Calculated properties

Formula & Theory & Remark & Result \\
\hline
one silver atom on free-standing monolayer 1H-MoSe$_2$ with oxygen in place of one selenium of the upper face & RPBE on r2SCAN+rVV10 geometries & the same calculation in r2SCAN+rVV10 missed its lab check & E$_{sheet}$ + E$_{free}$ atom − E$_{sheet}$+atom at the most stable site 0.10 eV; E$_{TS}$ − E$_{free}$ atom for penetration through the sheet 4.34 eV; lowest-energy-site energy with respect to an adatom on the pristine monolayer 0.06 eV; energy change from an adatom on the pristine sheet to the transition state for crossing the sheet 4.50 eV \\
lone Pt atom on a free-standing 1H-MoS$_2$ sheet, one layer thick, with Re substituting for one Mo & r2SCAN+rVV10 & this method missed its lab check; a lower state that displaces an atom of the sheet isn't counted & E$_{sheet}$ + E$_{free}$ atom − E$_{sheet}$+atom at the most stable site 3.16 eV; ΔE at the most stable site vs. bulk Pt 2.95 eV; lowest-energy-site energy with respect to an adatom on the pristine monolayer -0.04 eV \\